| Crystal | Symmetry | Case | Method | Remark | Surface energy [J/m^2] | lab value |
|---|---|---|---|---|---|---|
| NdMnAsTe | Pmmn | (001) surface | r2SCAN+rVV10 | - | 0.46 | - |
| MgTi$_5$Cr$_6$Ge$_6$ (magnesium titanium chromium germanide) | #38 | (102) slab | DFT (r2SCAN) | - | 1.82 | - |
| PrZn$_3$ intermetallic | #62 | (210) slab | DFT (r2SCAN) | - | 1.06 | - |
| Fe$_2$Ir$_4$ZnAl intermetallic | #123 | (113) slab | DFT (r2SCAN) | - | 2.64 | - |
| CrTc$_2$O$_2$F$_7$(011) | #15 | - | r2SCAN+U | - | 1.03 | - |
| Mn$_4$Ir$_3$Ga intermetallic | #119 | (001) slab | DFT (r2SCAN) | - | 1.98 | - |
| Rb$_2$Au$_3$In intermetallic | #51 | (101) slab | DFT (r2SCAN) | - | 0.39 | - |
| Li6Cd2O2(O2)3 | R3m | (01-18) surface | r2SCAN+rVV10 | - | 0.84 | - |
| V$_2$PdAu$_2$ intermetallic | #71 | (013) slab | DFT (r2SCAN) | - | 1.70 | - |
| BaPd$_5$Bi$_3$ intermetallic | #63 | (041) slab | DFT (r2SCAN) | - | 0.73 | - |
| TaMn intermetallic | #221 | (111) slab, spin polarisation off | DFT (r2SCAN) | - | 3.74 | - |
| Li$_2$Ca$_2$NdYF$_{12}$(112) | #1 | - | DFT (r2SCAN) | - | 0.75 | - |
| CsNbN$_2$ (cesium niobium nitride) | #227 | (100) slab | DFT (r2SCAN) | - | 1.39 | - |
| V$_3$B$_4$ (vanadium boride) | #71 | (015) slab | DFT (r2SCAN) | - | 3.31 | - |
| germanium-I(111) | - | - | DFT (r2SCAN) | - | 1.35 | surface energy = 1.06 J/m² ((111) face, near liquid nitrogen temperature) |
| Ca$_5$Cr$_3$O$_{13}$ (calcium chromium oxide) | #176 | (10$\bar{1}$1) slab | DFT (r2SCAN) | - | 0.64 | - |
| P2O5 | Fdd2 | (101) surface | r2SCAN+rVV10 | may be polar | 1.13 | - |
| CsCl-type TiTc(110) | - | - | DFT (r2SCAN) | - | 2.64 | - |
| Cr$_6$PdGa$_4$ intermetallic | #36 | (100) slab | DFT (r2SCAN) | - | 1.54 | - |
| corundum-type titanium(III) oxide(01$\bar{1}$2) | - | - | DFT (r2SCAN) | - | 1.26 | - |
| beta-Ca2SiO4 | P21/c | (001) surface | DFT (r2SCAN) | - | 0.98 | - |
| Sr$_3$C$_4$Te(010) | #71 | - | DFT (r2SCAN) | - | 0.52 | - |
| Hf3TiC4 | Pm-3m | (100) surface | DFT (r2SCAN) | - | 1.80 | - |
| CsIO3 | P21/m | (010) surface | DFT (r2SCAN) | - | 0.15 | - |